{"formula": "orthorhombic Hf0.5Zr0.5O2 thin film between (111)-oriented TiN electrodes, with 5.6 additional oxygen atoms per square nanometer", "case": "Al on N's site (in the electrode's outer plane that the polarization points towards; nearest its centre are Al at 0.0 Å, O at 1.9 Å and N at 1.9 Å) in a stack", "xc": "PBEsol on r2SCAN geometries", "remark": "atoms' shifts narrowly missed their lab check; one small model of the interface; the oxide has a head-to-head domain wall; includes a wider rearrangement of the stack; atoms move off their sites", "change in Ti 2p binding energy on introducing the defect (initial-state model, single atom, higher in value of 2 kinds of site 2.8 Å from the defect centre) [eV]": -0.24, "initial-state Ti 2p core-level shift (CLS) in binding energy due to the defect for a single atom at 2.9 Å from its centre (lower in value of 2 inequivalent sites there) [eV]": -0.14, "change in Ti 2p binding energy on introducing the defect (initial-state model, single atom, higher in value of 2 kinds of site 2.9 Å from the defect centre) [eV]": 0.08, "initial-state Ti 2p core-level shift (CLS) in binding energy due to the defect for a single atom at 3.0 Å from its centre (lower in value of 2 inequivalent sites there) [eV]": -0.32, "change in Ti 2p binding energy on introducing the defect (initial-state model, single atom, higher in value of 2 kinds of site 3.0 Å from the defect centre) [eV]": -0.09, "initial-state Ti 2p BE shift due to the defect for the atom with the 3rd highest of 3 distinct values 3.1 Å from its center [eV]": -0.54}
{"formula": "gaseous Ir(cod)⁻", "case": "triplet, anion of: (1,5-cyclooctadiene)iridium", "xc": "ωB97X-D3(BJ)", "shortest centre–ligand Ir–C bond distance [Å]": 2.100, "max. central atom-ligand distance d(Ir-C) [Å]": 2.107}
{"formula": "amorphous SiO2 surface bearing 4.1 OH groups per nm²", "case": "reaction O-H* + Mo(PhEt)2 → O-Mo(PhEt)(PhEt·H)* (Mo(PhEt)2 = bis(ethylbenzene)molybdenum) at a full inhibitor layer of trimethoxy(propyl)silane (bound by Si(nPr)(OMe)3 + H* → SiC5H13O2* + CH4O; 2.8 per nm²), lateral cell area: 1.45 nm²", "xc": "optB88-vdW//r2SCAN+rVV10", "remark": "not checked against measurements; one patch of a glass that a learned potential made; the slab has a lower form", "adsorbed-product state energy with respect to the isolated reactants [eV]": 2.02}
{"formula": "non-crystalline Nb2O5", "case": "one Ar atom, at one supercell's bottleneck, ringed by 7 Nb and 7 O atoms and centred 1.84 Å from the nearest atom of the empty host, with a closest Ar–O contact of 2.46 Å", "xc": "rev-vdW-DF2 on r2SCAN+rVV10 geometries", "remark": "not checked against measurements; a learned potential made the glass; bonds of the glass change", "percolation barrier for permeation through the glass, measured from the free gas [eV]": 2.53, "activation energy for diffusion, from the most stable site to the top of the easiest path through the glass [eV]": 2.19}
{"formula": "electron-impact cracking of HfOI2 gas to HfI2⁺ + O + 2e⁻", "xc": "CCSD(T)//ωB97X-D3(BJ)", "remark": "not checked against measurements", "0 K thermochemical limit for the reaction [eV]": 14.77}
{"formula": "gas-phase ion-pair formation e⁻ + MgMe(OH) → Mg(OH)⁺ + CH3⁻ + e⁻", "xc": "r2SCAN-D4//ωB97X-D3(BJ)", "remark": "not checked against measurements", "0 K thermochemical limit for the reaction [eV]": 10.06}
{"formula": "acetic acid adsorbed on Ge(100)-(2×1), with one OH and one H on each dimer, and every OH on the same side of the row", "case": "coverage 0.78 per nm², intact", "xc": "rev-vdW-DF2//r2SCAN+rVV10", "remark": "not checked against measurements", "adsorption energy E_ads (negative = exothermic) [eV]": -0.84}
{"formula": "gas-phase dissociative ionization e⁻ + GaH(NMe2)2 → Ga(NMe2)2⁺ + H + 2 e⁻", "xc": "PBE0-D3(BJ)//ωB97X-D3(BJ)", "remark": "not checked against measurements", "0 K thermochemical limit for the reaction [eV]": 9.57}
{"formula": "adsorbate-free Mo (110) facet", "case": "surface Mo atom (bonded to H and 10 Mo; level with the adsorbate-free surface's top heavy atom; one of 6 alike) beside reacted GeH4 (split into GeH (on Mo) and 3 × H (on Mo)), adsorbed at an areal density of 0.89/nm²", "xc": "r2SCAN ΔSCF on r2SCAN+rVV10 geometries", "remark": "its lab check passed, but had no case like this; other products may be lower", "Mo 3d5/2 core-level binding energy relative to EF (calibrated against one experimental peak) [eV]": 227.73, "Mo 3d5/2 BE shift from the substrate signal [eV]": -0.16, "Mo 3d5/2 initial-state shift vs. the substrate line [eV]": -0.03, "Mo 3d5/2 final-state shift vs. the substrate line [eV]": -0.13}
{"formula": "interstitial hydrogen in a stack of amorphous HfO2 sandwiched between Ru(0001) electrodes", "case": "N = 10.5×10¹³ cm⁻², 1.1 Å from the electrode's outermost plane at interface 1", "xc": "r2SCAN", "remark": "one site in one model; not checked against measurements", "E^f at EF of the metal electrode, vs. H2 molecules [eV]": -0.50}
{"formula": "gaseous Ga2(tBu)2(NEtMe)2Cl2", "case": "from the crystal with space group P-421c, 4 formula units per primitive cell, hypothetical packing copied from the Al analogue", "xc": "rev-vdW-DF2", "dipole moment magnitude [D]": 5.12, "d_avg(Ga–Cl) [Å]": 2.209, "d_avg(Ga–C) [Å]": 2.011, "d_avg(Ga–N) [Å]": 2.041}
{"formula": "amorphous In-Ga-Zn-O (In:Ga:Zn = 1:3:6)", "case": "Zn atom (bonded to 5 O; 3.40 Å from the defect) at interstitial H (charge -1; as H on metal; nearest metals Zn at 1.6 Å, Zn at 1.7 Å, Ga at 2.3 Å, Zn at 2.9 Å and Zn at 3.0 Å)", "xc": "r2SCAN", "remark": "not checked against measurements; a learned potential made the glass; usually not the lowest form at this charge; without the cell's charged background, about 0.2 eV higher per unit of positive charge; with the core hole its sign may differ", "Zn 1s binding energy shift in the initial-state approximation, relative to the Zn mean in the pristine film [eV]": -0.31, "ΔEB(Zn 1s, initial state) with respect to the same site in the defect-free cell [eV]": -0.03}
{"formula": "H at the 52.2° Σ75 (3 -4 0)/(2 -11 10) asymmetric GB in bcc W", "case": "lowest-lying configuration found, 2.66 solute atoms nm⁻²", "xc": "r2SCAN", "remark": "not checked against measurements", "average E_seg per solute atom with respect to the preferred site in bulk W, negative if bound [eV]": -1.13}
{"formula": "SiMe2(NMe2)2 adsorbed on bare Ta(110)", "case": "undissociated, 0.81 molecules/nm²", "xc": "vdW-DF2", "remark": "the same calculation in r2SCAN+rVV10 missed its lab check; at best metastable, as a reacted form is lower in r2SCAN+rVV10", "adsorption energy E_ads (negative = exothermic) [eV]": -0.68}
{"formula": "Langmuir–Hinshelwood step Si2H6* + F* → SiH3SiH2* + HF* on the Si termination of RhSi(011) (structure type MnP, lattice constants b < a < c)", "xc": "harmonic transition-state theory on optB88-vdW//rev-vdW-DF2", "remark": "the same calculation in rev-vdW-DF2 missed its lab check on barriers; an adsorbate has partly split; the barrier may be far too high, as the path may not begin at the reactant's lowest pose; probably too high; only an estimate, as no saddle converged", "lg(k_rev/s⁻¹) at 300 °C, site-normalised, unit coverages": 10.0}
{"formula": "gas-phase dissociative ionization e⁻ + RhH(chd) → RhH + chd⁺ + 2 e⁻", "case": "chd: 1,3-cyclohexadiene", "xc": "PBE0-D3(BJ)//ωB97X-D3(BJ)", "remark": "not checked against measurements", "0 K thermochemical limit for the reaction [eV]": 9.86}
{"formula": "cubic Y2O3", "sg": "Ia-3", "case": "interstitial Pt", "xc": "G0W0 from r2SCAN + r2SCAN relaxation energies", "remark": "a lower state may be missing; spin-orbit coupling matters here, and is left out; less sure for a partly filled d or f shell; the host's gap may be too narrow; not converged with the cell's size; not checked against measurements", "charge-state transition level (+2/0) referenced to the VBM [eV]": 2.49, "charge-state transition level (0/-2) referenced to the VBM [eV]": 4.15}
{"formula": "Al2PdLi", "sg": "No. 225", "case": "cell and coordinates from the r²SCAN meta-GGA", "xc": "PBEsol", "ρλ at constant λ [×10⁻¹⁶ Ω m²]": 10.7}
{"formula": "β-Si3N4(0001) with 6.0 NH2 and 6.0 NH per nm²", "case": "etch step (*N)2(*NH)Si(NH2) + H2O(g) → (*N)2(*NH)Si(OH) + NH3(g) (H2O replacing NH2), 1.50 nm² cell", "xc": "transition-state theory on r2SCAN+rVV10", "remark": "this method missed its lab check on barriers", "log10(rate/s⁻¹) per free site, from the gas at 1 Torr and 25 °C": -18.5, "log10(rate/s⁻¹) per free site, from the gas at 1 Torr and 250 °C": -9.8, "log10(rate/s⁻¹) per free site, from the gas at 1 Torr and 600 °C": -5.2, "log10 of the surface reaction rate constant in s⁻¹ at 25 °C, from the adsorbed state": -14.9, "log10 of the surface reaction rate constant in s⁻¹ at 250 °C, from the adsorbed state": -3.5, "log10 of the surface reaction rate constant in s⁻¹ at 600 °C, from the adsorbed state": 2.5}
{"formula": "gas-phase ion-pair formation e⁻ + ZnMe(nPr) → ZnMe⁻ + nPr⁺ (rearranged) + e⁻", "xc": "B2GP-PLYP-D3(BJ)//ωB97X-D3(BJ)", "remark": "not checked against measurements", "0 K thermochemical limit for the reaction [eV]": 9.28}
{"formula": "antipolar orthorhombic Pbca ZrO2 with a dysprosium cation fraction of 6.25% and a compensating oxygen-vacancy concentration of 1.56% of O sites", "case": "σ = 0, single SQS configuration, Zr30Dy2O63", "xc": "PBEsol", "remark": "not checked against measurements", "ΔE vs. Pca2_1 [meV per formula unit]": -6.5}
{"formula": "OH elimination from gaseous Ru(OH)3⁺ yielding Ru(OH)2⁺", "xc": "ωB97M-V//ωB97X-D3(BJ)", "remark": "not checked against measurements; a ground state's spin is unsure", "fragmentation energy at 0 K [eV]": 3.11}
{"formula": "amorphous In-Ga-Zn-O (In:Ga:Zn = 1:3:2)", "case": "Ga atom (bonded to 4 O; 3.17 Å from the defect) at an O vacancy holding one H (charge -1; as H on metal; the missing O was bonded to 2 In and 1 Ga; nearest metals Ga at 1.8 Å, In at 1.8 Å, In at 2.0 Å, Ga at 3.2 Å and Ga at 3.2 Å)", "xc": "r2SCAN", "remark": "such values missed their lab check; a learned potential made the glass; it may ionize in a larger cell; metals trap two of the electrons, and in HSE06 such forms are almost never as stable as charge +1", "C_Q (e²qQ/h) of ⁷¹Ga [MHz]": 25.7, "quadrupolar asymmetry parameter ηQ": 0.23}
{"formula": "gas-phase reaction e + GaCl2(OH2) → GaCl(OH2) + Cl⁺ + 2e", "xc": "PBE0-D3(BJ)//ωB97X-D3(BJ)", "remark": "not checked against measurements", "0 K thermochemical limit for the reaction [eV]": 15.35}